DFT results

[HISS] a Si dangling bond (backed by three Si) with added SH near the interface of Si2N2O on Si(001), 1.0 Å into the Si from interface 2 (remark: one site in one model; the site was built around H, so may be tight; a lower structure may be missing; its depth differs with its charge; not checked against measurements): passivation reaction energy (negative if exothermic) exchanging atoms with orthorhombic S8 and H2 molecules (Fermi level at mid-gap of Si) = -0.36 eV, passivation energy with H2S, releasing 1/2 H2 (negative if exothermic, Fermi level at Si midgap) = 0.13 eV